PET-OMAD-S (machine-learned potential) gives Hf₂GaGe₃ (space group R3̄m, no. 166) a formation energy from the elements of -0.10 eV/atom.

PBEsol predicts that ScGaO₃ (space group R32, no. 155) has a formation energy from the elements of -2.72 eV/atom.

r2SCAN gives Hg₂SnPbP₄ (space group I4̄, no. 82) a formation energy from the elements of 0.07 eV/atom.

r2SCAN gives Mg₃TaNb₂Pt₆ (space group Cmmm, no. 65) a formation energy from the elements of -0.81 eV/atom.

optB86b-vdW predicts that V₃Ir₅ (space group Amm2, no. 38) has a formation energy from the elements of -0.50 eV/atom.

LDA predicts that InGaAlSbP₄ (space group Pm, no. 6) has a formation energy from the elements of -0.13 eV/atom.

mBEEF gives Sc₂ZrN₂ (space group Immm, no. 71) a formation energy from the elements of -1.61 eV/atom.

r2SCAN gives Si3Ge11 (space group R3m) a formation energy from the elements of 0.01 eV/atom.

r²SCAN+rVV10 gives NiCoS2 (space group P-4m2) a formation energy from the elements of -0.44 eV/atom.

HSE06 predicts that TiMo₂Ru₃ (space group P4/mmm, no. 123) (remark: doubtful: it includes the strain energy of another functional's geometry) has a formation energy from the elements of -0.19 eV/atom.

BEEF-vdW predicts that VTe2 (space group P-3m1) (remark: doubtful: it relaxed to a cell whose proportions differ from the given one's by over 8%) has a formation energy from the elements of -0.28 eV/atom.

HSE06 gives V₃CN₂ (space group Amm2, no. 38) (remark: doubtful: it includes the strain energy of another functional's geometry) a formation energy from the elements of -0.80 eV/atom.

r²SCAN+D4 gives ordered CuGa₀.₅Al₀.₅O₂ (space group P3̄m1, no. 164) (remark: doubtful: it includes the strain energy of another functional's geometry) a formation energy from the elements of -1.96 eV/atom.

BEEF-vdW predicts that BaMg₂Ge₂ (space group I4/mmm, no. 139) has a formation energy from the elements of -0.47 eV/atom.

PBEsol gives Mo4Ru (space group I4/m) a formation energy from the elements of 0.10 eV/atom.

rVV10 gives ordered TiS₁.₅Te₀.₅ (space group P3m1, no. 156) a formation energy from the elements of -1.25 eV/atom.

WC gives ordered Ta₂Mo₀.₅W₂.₅ (space group P4/mmm, no. 123) a formation energy from the elements of -0.11 eV/atom.

HSE06 gives AlAuOSe (space group Cmme) a formation energy from the elements of -0.95 eV/atom.

revTPSS predicts that SrZrSb (space group I4/mmm, no. 139) (remark: doubtful: it includes the strain energy of another functional's geometry) has a formation energy from the elements of -0.76 eV/atom.

SevenNet-0 (machine-learned potential) predicts that YLu₃Sb₂Te₂ (space group Cm, no. 8) has a formation energy from the elements of -1.19 eV/atom.

r2SCAN gives antiperovskite Lu3AlC (space group Pm-3m) a formation energy from the elements of -0.61 eV/atom.

rev-vdW-DF2 gives YTiInGa (space group F4̄3m, no. 216) (remark: not the ground state; doubtful: it includes the strain energy of another functional's geometry) a formation energy from the elements of -0.27 eV/atom.

GAM predicts that Hf₂CB (space group P4/nmm, no. 129) has a formation energy from the elements of -0.18 eV/atom.

LDA gives V₆N₂O (space group P3̄1m, no. 162) a formation energy from the elements of -1.28 eV/atom.